Simulation summary

We ran WC on Li6NAs [P-6m2, hexagonal] (remark: doubtful: the gap is so narrow that the bands may be inverted) and found that its average electron effective mass is 0.30 m_e.
When Ge3Si3N8 [C2, monoclinic] (under uniaxial strain of -0.5% in the [100] direction) is calculated with PBE, the average electron effective mass is 0.35 m_e.
We ran mBJ on Ag2GaAlO4 [C2/m, monoclinic] (at 15 gigapascals) and found that its average electron effective mass is 0.39 m_e.
When GeHfO4 [Cmmm, orthorhombic] is calculated with PBEsol, the average electron effective mass is 0.34 m_e.
We ran PBEsol on MgCdZn6O8 [Cm, monoclinic] ((001) in-plane biaxial strain of +1%) and found that its average electron effective mass is 0.14 m_e.
When GaAlP2 [P3m1, trigonal] (under uniaxial strain of +1.5% in the [11-20] direction) is calculated with PBE+D3, the average electron effective mass is 0.41 m_e.
When TiGeO4 [Pmmm, orthorhombic] (under uniaxial strain of -1% in the [100] direction) is calculated with PBE, the average electron effective mass is 0.50 m_e.
We ran PBEsol on As2O5 [Fdd2, orthorhombic] ((100) in-plane biaxial strain of +2.4%) and found that its average electron effective mass is 0.46 m_e.
We ran PBE on Sc3B5N8 [C2, monoclinic] and found that its average electron effective mass is 1.03 m_e.
We ran LDA on h-BN [P63/mmc] and found that its average electron effective mass is 0.50 m_e.
When ZnGa2S2Se2 [Cmm2] is calculated with PBE, the average electron effective mass is 0.16 m_e.
We ran PBE on ScGaO3 [Pm-3m] and found that its average electron effective mass is 0.71 m_e.
When cubic antiperovskite Ca3NP is calculated with PBE, the average electron effective mass is 0.27 m_e.
In experiments on unstrained SiC (α, wurtzite, P63mc), the electron mass is 0.6 m_e. We ran r2SCAN on 8H-SiC (under uniaxial strain of +1.5% in the [11-20] direction) and found that its average electron effective mass is 0.38 m_e.
When Mn2OS [R-3m, rhombohedral] is calculated with PBEsol, the average electron effective mass is 0.32 m_e.
We ran LAK on GeSc4Te7 [P-3m1, trigonal] ((0001) in-plane biaxial strain of +1.6%) and found that its average electron effective mass is 0.73 m_e.
When Ba3Ti2SnO9 [Cmmm, orthorhombic] (at 10 gigapascals) is calculated with PBE, the average electron effective mass is 2.00 m_e.
When GaAl4P5 [Imm2, orthorhombic] (under uniaxial strain of -0.5% in the [010] direction) is calculated with PBE (remark: doubtful), the average electron effective mass is 0.34 m_e.
We ran r2SCAN on BaHfSn2O7 [Imma, orthorhombic] and found that its average electron effective mass is 0.34 m_e.
We ran PBE on AlInO3 [R-3c, rhombohedral] (in the ScInO3 lattice) and found that its average electron effective mass is 0.16 m_e.
When SnSiO4 [Cmmm] (at 6 GPa) is calculated with SCAN, the average electron effective mass is 0.29 m_e.
We ran rSCAN on In4P3As [Cm] (+1.5% biaxial strain in the (001) plane) and found that its average electron effective mass is 0.05 m_e.
We ran LDA+SOC on a two-dimensional crystal of Ge2SeTe (uniaxially strained in-plane by +2%, normal to a shortest lattice vector) and found that its average electron effective mass is 0.62 m_e.
We ran rev-vdW-DF2 on GaBN2 [P-62m] and found that its average electron effective mass is 0.40 m_e.